amorphous InGaZnO4 of low density (4.75 g/cm³), O atom (bonded to 1 In, 1 Ga and 1 Zn; 3.79 Å from the defect) at an O vacancy (charge 0; the missing O was bonded to 2 In, 1 Ga and 1 Zn; nearest metals Ga at 2.0 Å, Zn at 2.5 Å, In at 2.6 Å, In at 2.9 Å and Zn at 3.3 Å) by LAK on r2SCAN geometries (remark: such values missed their lab check; a learned potential made the glass) → quadrupole coupling C_Q of ¹⁷O 4.93 MHz